DFT results

When beta-tantalum heminitride is calculated with r2SCAN+rVV10, from the optical spectrum, the ħω_p (Drude) is 4.04 eV.

We ran DFT-r2SCAN on B1 Rh3 Zn1 (Pm$\bar{3}$m) and found that its compression modulus is 211 GPa.

We ran r2SCAN+rVV10 on Ag2GeTeS2 (Cmc21) and found that its magnetization M is 0.00 μB per atom.

We ran DFT-r2SCAN on V2C (P-3m1) and found that its heat of formation is -0.54 eV/atom. As measured, V2C (phase not stated) has a formation enthalpy of -35.4 kcal/mol (298 K).

When gamma titanium monoaluminide is calculated with DFT-r2SCAN, the shear modulus of elasticity is 76 GPa and the Young's modulus is 187 GPa. When TiAl (γ, P4/mmm) is measured, the shear modulus is 75.7 GPa (298 K) and the Young's modulus is 170 GPa (298 K, approximate).

When B1 Ca1 O4 Sc1 (Pnma) (temperature: 300) is calculated with DFT-HSE06, the κ$_{ph}$ at 300 K along the most thermally conductive direction, from the BTE at the HSE06 level is 4.17 W m-1 K-1, the mean phonon thermal conductivity κ$_{ph}$ at 300 K for isotopically pure material (Boltzmann transport, HSE06) is 3.28 W m-1 K-1, the 4-phonon scattering normalised by total scattering for heat-transporting modes at 300 K (phonon Boltzmann equation, HSE06 hybrid DFT) is 14.1 %, the mean free path above which phonons carry half of the heat at 300 K (Boltzmann transport, HSE06) is 7.9 nm, the HSE06 lattice thermal conductivity in the a direction at 300 K from the phonon BTE is 2.42 W m-1 K-1 and the BTE-calculated LTC along the b axis at 300 K using HSE06 is 4.17 W m-1 K-1.

We ran DFT-HSE06 on weberite-type La$_3$NbO$_7$ (Pnma) and found that its calculated band-gap energy is 4.62 eV. In experiments on La3NbO7 (phase not stated), the band gap is 3.9 eV (powder).

We ran optB86b-vdW on Ge1 Te4 Zr1 (Cmc2$_1$) and found that its magnetization M is 0.00 μB per atom.

When 1T-zirconium disulphide is calculated with DFT-HSE06, the calculated direct band gap is 2.39 eV.

When SnVO4 (C2/m) is calculated with DFT-r2SCAN, the calculated density is 5.56 g/cc, the E$_{hull}$ (compound itself excluded from the hull) is 509 meV per atom and the cohesion energy is 4.96 eV/atom.

We ran HSE06+D3 on As1 Bi1 S3 (P2$_1$/c) and found that its magnetization M is 0.00 μB per atom.

We ran derived from HSE06 and from r2SCAN's bands fitted to HSE06's (with spin-orbit coupling) on Cd1 Mg1 Te4 Zn2 (I$\bar{4}$2m) and found that its calculated E$_g$^SOC is 1.96 eV.